DFT results

Task: estimate the PBEsol+SOC result for tetragonal Au₂Tm(0 0 1) in I4/mmm (4.5 Å film).
Answer: density of electronic states g(E) within roughly 0.2 eV on either side of the Fermi level 3.136 states/eV per atom, largest atomic spin magnetic moment 1.154 μ_B and largest magnitude of the atomic orbital moment μL 2.169 μ_B